Compound	System	Theory	Remark	d_min(Hf–O) [angstrom]	Maximum bond distance r_max(Hf–O) [angstrom]	d(Hf–N) [angstrom]	d(Hf–F_ads) [angstrom]
aminated monoclinic HfO2(001), with 3.8 bridging NH2 and 3.8 bridging OH per nm²	surface Hf atom (bonded to 5 O and N, and to F of the adsorbate; 1.3 Å below the adsorbate-free surface's top heavy atom) beside intact adsorbed SiF4, coverage 0.95 per nm²	r²SCAN+rVV10	the surface is metastable, as it has a lower form	2.07	2.22	2.20	2.24